crystal; symmetry; case; method; computed direct gap Eg,dir [eV]
ordered Sn0.25Ge0.75Se; Pm, No. 6; +0.75% biaxial strain in the (001) plane; HSE06@PBE; 1.198